Calculated properties

When As_Si–V_O in alpha-quartz silica (total spin moment of 1 μB in the 0 charge state and 0 μB in the -1 charge state) is calculated with HISS (remark: such barriers missed their lab check, and real ones can be far lower), the classical electron capture barrier at charge 0 from the configuration coordinate diagram is 0.21 eV and the activation barrier for capture of an electron at charge 0, Marcus model is 0.16 eV.

We ran HSE06 on r²SCAN geometries on an O atom (bonded to 1 In, 1 Ga and 2 Zn; 2.79 Å from the defect) at interstitial H (charge -1; as H on metal; nearest metals Zn at 1.7 Å, In at 1.8 Å, In at 2.8 Å, Ga at 3.3 Å and Zn at 3.5 Å) in a-InGaZnO4 (cooling rate 3 K/ps) (remark: such values missed their lab check; a learned potential made the glass; usually not the lowest form at this charge) and found that its ¹⁷O quadrupolar coupling constant C_Q is -3.10 MHz.